With r²SCAN+rVV10, we obtain for a 4-atom Ta cluster on α-cristobalite SiO2(101) with 4.9 single silanols per nm² (lowest flat-lying form) (remark: may include a change of the surface itself) a minimum Ta-Ta interatomic distance in the cluster of 2.44 Å, a shortest interatomic distance to O in the surface of 2.12 Å, a Bader net charge on the supported cluster (positive = electron-deficient) of 1.11 e, a m_s of the cluster (Hirshfeld, net) of 0.0 μB and a cluster–support adhesion energy, E_adh (gas-phase cluster fixed in the adsorbed geometry as reference, positive for binding) of 3.55 eV.
With LAK with a full core hole on r²SCAN geometries, we obtain for an O atom (of a hydroxyl; neighbours In at 2.25 Å (which has 5 O), In at 2.30 Å (6 O), In at 2.35 Å (6 O); H at 0.996 Å; 1.0 Å from the defect) at interstitial H (charge +1; as a hydroxyl; nearest metals In at 2.6 Å, In at 2.6 Å, In at 2.9 Å, In at 3.0 Å and In at 3.2 Å) in In2O3 (amorphous) (1 eV broadening, energy scale calibrated to ZnO's measured peak) (remark: not checked against measurements; a learned potential made the glass) an absolute height of the 1st of 3 peaks in the oxygen K-edge absorption spectrum of 0.87 Mb, a maximum cross-section σ_max of O K-edge absorption peak 2 of 3 of 1.16 Mb and a σ_peak (O K-edge XAS, peak 3 of 3) of 1.09 Mb.
With r2SCAN meta-GGA, we obtain for tungsten on a lattice site in metallic rhodium (Rh) (#225) a net Bader charge of tungsten of 1.19 e, a local magnetic moment on W of 0.0 μB, a relaxation volume ΔV_rel of 1.9 Å3 and a minimum W-Rh distance of 2.67 Å.
With HSE06 hybrid DFT, we obtain for a Si vacancy near the interface of pseudomorphic Si0.5Ge0.5 on Si(001) (2.1 Å into the Si0.5Ge0.5 from interface 1, at a site bonded to 2 Ge + 2 Si) (remark: one site in one model) a total spin magnetization in charge state -2 of 0.00 μB and a d_min(Si-Ge) across the vacancy, q = -2 of 2.60 Å.
Calculations on a lead substitutional on gallium in gallium(III) nitride (GaN) (in its lowest form at each charge) with r2SCAN meta-GGA (remark: not checked against measurements) yield a (0/-1) charge transition level above the VBM of 2.29 eV, a linear pressure coefficient of ε(0/-1) − E_VBM of 31 meV/GPa and a pressure derivative of the (0/-1) level depth below the conduction-band minimum of 5 meV/GPa.
With ωB97M-V//ωB97X-D3(BJ), we obtain for the gas-phase reactant complex for Mo(CO)5 + Si(NH2)4 → MoH(NHSi(NH2)3)(CO)5 (singlet; second reactant: a molecular model of an amino group; surface modeled: silicon nitride) (remark: not checked against measurements) an enthalpy relative to the separated reactants at 298 K of -122.2 kJ/mol.
With a collision-limit estimate on CCSD(T)//PBE0-D3(BJ), we obtain for the gas-phase reaction Ge(OEt)4 → Ge(OEt)3 + OEt (remark: not checked against measurements) an upper limit of log10 k∞ (k∞ in s⁻¹) at 200 °C of -22.9, an upper limit of log10 k∞ (k∞ in s⁻¹) at 300 °C of -15.1 and an upper limit of log10 k∞ (k∞ in s⁻¹) at 400 °C of -9.7.
Calculations on the hcp Ru twin boundary with twin plane (31-43) with PBEsol + Landauer transport (remark: the same calculation in r2SCAN missed its lab check) yield an ASR (area-specific resistance) of 0.598 fΩ m², an average electron reflection coefficient of 48.9 % and a G/A (Landauer) of 0.8176 ×10¹⁵ S/m².
Calculations on intact adsorbed In(NMe2)3 on bare a-InGaZnO4 surface (coverage 0.86 per nm²) with r²SCAN on r²SCAN+rVV10 geometries (remark: one small patch, and a learned potential made the glass) yield an adsorbate-induced vacuum level shift relative to the adsorbate-free surface of -1.62 eV.
With a collision-limit estimate on r²SCAN-D4//PBE0-D3(BJ), we obtain for the gas-phase reaction [InMe2(NEtMe)]2 → 2 InMe2(NEtMe) (remark: not checked against measurements) an upper limit of log10 k∞ (k∞ in s⁻¹) at 200 °C of -0.6, an upper limit of log10 k∞ (k∞ in s⁻¹) at 300 °C of 3.1 and an upper limit of log10 k∞ (k∞ in s⁻¹) at 400 °C of 5.7.
Calculations on cyclo[C(CHCH)CHCHCHCH]* + * → cyclo[C(CCH)CHCHCHCH]* + H* over Mo(110) with harmonic transition-state theory on r²SCAN+rVV10//rev-vdW-DF2 (remark: the same calculation in rev-vdW-DF2 missed its lab check on barriers) yield a decadic logarithm of the forward rate coefficient in s⁻¹ at 200 °C of 7.8, a decadic logarithm of the forward rate coefficient in s⁻¹ at 300 °C of 8.7, a decadic logarithm of the forward rate coefficient in s⁻¹ at 400 °C of 9.4 and a log10(k_rev/s⁻¹) at 300 °C, per site at unit coverages of 3.9.
With r²SCAN + a Boltzmann size-effect model, we obtain for orthorhombic rhodium monosilicide ((001) top surface, current along [010], single crystal with fully diffuse surfaces) (remark: not checked against measurements; its bulk resistivity comes from a calculation that missed its lab check) an electrical resistivity at T = 295 K for a square cross-section interconnect line with 5 nm width of 39.5 micro-ohm cm, an electrical resistivity at T = 295 K for a square cross-section interconnect line with 10 nm width of 31.2 micro-ohm cm and an electrical resistivity at T = 295 K for a square cross-section interconnect line with 20 nm width of 27.3 micro-ohm cm.
With r²SCAN-D4//ωB97X-D3(BJ), we obtain for the gas-phase dissociative ionization e⁻ + InH3(NHMe2) → InH3⁺ (as loosely held pieces) + HNMe2 + 2 e⁻ (remark: not checked against measurements) a 0 K thermochemical threshold energy of 10.42 eV.
Calculations on Si(CH3)(NH2)2–NHSiH3 + H3O⁺(aq) (Si–N acid hydrolysis, SiCN cluster model) (3 further explicit waters, etchant at 1 mol/L, associative path) with PBE0-D3(BJ)/SMD//B3LYP-D4 (remark: this method missed its lab check) yield a ΔG_RC relative to isolated reactants (T = 25 °C) of -27.8 kJ/mol, a ΔG‡(TS1) vs. separated reactants (Si–O formation, 25 °C) of -4.7 kJ/mol, a Gibbs energy change from the separated reactants to the first intermediate (adduct) at 25 °C of -19.1 kJ/mol, a G_rel of intermediate 2 (adduct, 25 °C, reference: reactants at infinite separation) of -11.0 kJ/mol, a G_rel of the 3rd TS (H transfer, T = 25 °C, zero at separated reactants) of -3.8 kJ/mol and a G_rel of the 3rd intermediate (adduct, T = 25 °C, zero at isolated reactants) of -48.4 kJ/mol.
With transition-state theory on ωB97M(2)//PBE0-D3(BJ), we obtain for the gas-phase reaction InMe2(NEtMe) → InMe2(NHMe) + C2H4 (remark: not checked against measurements) a log10 k_uni (s⁻¹) in the high-pressure limit at 200 °C of -16.3, a log10 k_uni (s⁻¹) in the high-pressure limit at 300 °C of -11.1 and a log10 k_uni (s⁻¹) in the high-pressure limit at 400 °C of -7.5.
Calculations on CaNiGeH (P4/nmm) (r2SCAN structure) with DFT (PBEsol) yield an areal ballistic conductance for transport normal to the (001) plane of 0.0838 ×10¹⁵ S/m², an areal ballistic conductance for transport normal to the (100) plane of 0.619 ×10¹⁵ S/m², an areal ballistic conductance for transport normal to the (110) plane of 0.596 ×10¹⁵ S/m², an areal ballistic conductance for transport normal to the (101) plane of 0.565 ×10¹⁵ S/m² and an areal ballistic conductance for transport normal to the (111) plane of 0.570 ×10¹⁵ S/m².